First-principles data

[PBE] ZrVSi (P4/nmm), +3% shear strain between [001] and [100]: average nearest-neighbor distance = 2.596 angstrom, shortest V nearest-neighbour distance = 2.534 angstrom, longest V bond length in the first coordination shell = 2.617 angstrom